Calculated properties

* Ca2YPt7P3 (I-4m2): r²SCAN unscreened free-carrier plasma energy ħω_p 2.60 eV, smallest principal Drude plasma energy ħω_p 1.57 eV, lowest plasmon excitation energy 14.31 eV, solar energy absorption of an opaque layer 45 %, luminous transmittance of a 10 nm thick film 24 %, hyperbolic bandwidth 0.00 eV
* Pt4 Zr3 (R3̄, rhombohedral): r²SCAN interband imaginary permittivity ε″ at 3 eV 16, interband imaginary permittivity ε″ at 5 eV 11
* Ac1 O8 Rb3 Ta2 (P3̄m1, trigonal): r²SCAN hole effective mass in the ab plane 12 m_0, mh* along c 5.0 m_0
* Ga2 S3 (P6₁22, hexagonal): r²SCAN Ga 4s orbital occupancy per atom 1.0, occupied Ga 4s band center relative to the valence band maximum -7.55 eV, Ga 4p orbital occupancy per atom 1.6, S 3p orbital occupancy per atom 4.6, occupied S 3p band center relative to the valence band maximum -2.67 eV
* Cr8 Fe1 S16 Zn3 (R3m, rhombohedral): r²SCAN Curie–Weiss temperature -15 K
* KZnAsCl6 (P312): r2SCAN+rVV10 shifted to the HSE06 gap n(E ⊥ c) at 589 nm 2.02, nc(589 nm) 1.97
* C₁₃H₁₈N₂O (P2₁, monoclinic): r2SCAN+rVV10 shifted to the HSE06 gap RI at 589 nm (along b) 1.70, n(589 nm) at 37° from the a axis 1.74, RI at 589 nm (43° from the c axis) 1.75
* Co1 Ge2 Mg2 Ru1 (Ibam, orthorhombic): r²SCAN electric field gradient (EFG) Vzz at germanium nuclei -3.07 ×10²¹ V/m², asymmetry parameter of the electric field gradient at Ge 0.58, size of the Ge NMR quadrupolar coupling CQ 14.6 MHz, position of the highest-frequency peak in the germanium NQR spectrum 2.36 MHz